First-principles data

| Crystal | Symmetry | Method | Result |
|---|---|---|---|
| BaPd2As2 | P4/mmm | r2SCAN | unscreened plasma frequency 4.2 eV; RMS Fermi speed 0.79 ×10⁶ m/s; D(EF) including both spins 0.24 per eV per atom; dimensionless electron–phonon coupling (EPC) strength λ 0.43; transport e-ph coupling strength (λtr) 0.43; λtr-weighted median phonon energy 8.6 meV |
| tetragonal Ga6IrSr | P4/mmm | r2SCAN | unscreened plasma frequency 5.2 eV; RMS Fermi speed 0.80 ×10⁶ m/s; Allen–Dynes logarithmically averaged phonon energy 12 meV; Allen–Dynes root-mean-square phonon frequency ω2 15 meV; product λ⟨ω²⟩ of electron-phonon coupling strength and mean-square phonon energy 120 meV²; λ-weighted median phonon energy 13 meV |
| Ti6Ge5 | Ibam | r2SCAN | unscreened plasma frequency 2.0 eV; RMS Fermi speed 0.16 ×10⁶ m/s; D(EF) including both spins 1.03 per eV per atom; dimensionless electron–phonon coupling (EPC) strength λ 0.77; transport e-ph coupling strength (λtr) 0.74; λtr-weighted median phonon energy 19 meV |
| NdIrIn2 | Cmcm | r2SCAN | unscreened plasma frequency 4.0 eV; RMS Fermi speed 0.48 ×10⁶ m/s; D(EF) including both spins 0.60 per eV per atom; dimensionless electron–phonon coupling (EPC) strength λ 0.53; transport e-ph coupling strength (λtr) 0.54; λtr-weighted median phonon energy 9.3 meV |
| orthorhombic Cu3Sc2Y3 | Immm | r2SCAN | plasma frequency along the a axis 3.9 eV; ħω_p,b 3.6 eV; plasma energy along the c axis 2.7 eV |
| tetragonal Zr3Si2 | P4/mbm | r2SCAN | unscreened plasma frequency 3.5 eV; RMS Fermi speed 0.34 ×10⁶ m/s; D(EF) including both spins 0.78 per eV per atom; dimensionless electron–phonon coupling (EPC) strength λ 0.41; transport e-ph coupling strength (λtr) 0.41; λtr-weighted median phonon energy 21 meV |
| tetragonal ZnPtIrTi | I-4m2 | PBEsol + SOC | plasma frequency along the a axis 2.9 eV; plasma energy along the c axis 7.7 eV |
| Mo2N | Pmmn | r2SCAN | unscreened plasma frequency 4.3 eV; RMS Fermi speed 0.51 ×10⁶ m/s; D(EF) including both spins 0.33 per eV per atom; dimensionless electron–phonon coupling (EPC) strength λ 0.44; transport e-ph coupling strength (λtr) 0.47; λtr-weighted median phonon energy 25 meV |
| tetragonal Al4Pt3IrLa2 | P-4m2 | r2SCAN | unscreened plasma frequency 3.9 eV; RMS Fermi speed 0.41 ×10⁶ m/s; D(EF) including both spins 0.67 per eV per atom; dimensionless electron–phonon coupling (EPC) strength λ 0.67; transport e-ph coupling strength (λtr) 0.70; λtr-weighted median phonon energy 10 meV |
| rhombohedral Al2Ti5C3 | R-3m | r2SCAN | unscreened plasma frequency 3.5 eV; RMS Fermi speed 0.45 ×10⁶ m/s; Allen–Dynes logarithmically averaged phonon energy 36 meV; Allen–Dynes root-mean-square phonon frequency ω2 44 meV; product λ⟨ω²⟩ of electron-phonon coupling strength and mean-square phonon energy 360 meV²; λ-weighted median phonon energy 34 meV |
| Th2Pd | I4/mcm | PBEsol + SOC | unscreened plasma frequency 3.3 eV; RMS Fermi speed 0.30 ×10⁶ m/s; Allen–Dynes logarithmically averaged phonon energy 8.6 meV; Allen–Dynes root-mean-square phonon frequency ω2 9.6 meV; product λ⟨ω²⟩ of electron-phonon coupling strength and mean-square phonon energy 60 meV²; λ-weighted median phonon energy 8.7 meV |
| Ti4GeC3 MAX phase | - | r2SCAN | unscreened plasma frequency 3.8 eV; RMS Fermi speed 0.46 ×10⁶ m/s; D(EF) including both spins 0.32 per eV per atom; dimensionless electron–phonon coupling (EPC) strength λ 0.30; transport e-ph coupling strength (λtr) 0.34; λtr-weighted median phonon energy 33 meV |